DFT results

Formula & System & Functional & Remark & Result \\
\hline
vitreous La2Si2O7 & reaction Si-O + HF → Si-F + H-O of one molecule with one Si-O bond, single reactive Si–O bond (1.61 Å, chosen for low TS energy), attacked Si coordinated to 4 O, leaving O coordinated to 1 Si and 2 La, making 121° and 125° with the bond, in the post-reaction structure & r2SCAN+rVV10 & a learned potential made the glass; other bonds change too; the attacked bond doesn't fully break & q_Bader(attacked Si) 3.23 e; net Bader charge on the departing O -1.45 e; Bader effective charge of the F atom originating from the molecule -0.87 e; Bader effective charge of the H atom that undergoes transfer 0.64 e \\
a-SiOC (9 at.% C, H-free, Si42C10O64 supercell) & reaction Si-O + H2S → Si-SH + H-O of one molecule with one Si-O bond, at a representative 1.63 Å Si–O bond, attacked Si coordinated by 4 O, leaving O by 2 Si, Si–O–Si angle 134°, before adsorption of the molecule & r2SCAN+rVV10 & the glass is a bond-switching model & q_Bader(attacked Si) 3.26 e; net Bader charge on the departing O -1.63 e \\
Si40O40N18C10H14 model of amorphous SiOCN with 11 at.% hydrogen & reaction Si-C + HCl → Si-Cl + H-C of one molecule with one Si-C bond, product, representative 2.02 Å bond, attacked Si with 2 O + 2 C neighbours, leaving C with 4 Si neighbours at 100°, 110° and 122° to the bond & r2SCAN+rVV10 & the glass is a bond-switching model; other bonds change too & q_Bader(attacked Si) 3.11 e; net Bader charge on the departing C -2.20 e; Bader effective charge of the Cl atom originating from the molecule -0.76 e; Bader effective charge of the H atom that undergoes transfer 0.07 e \\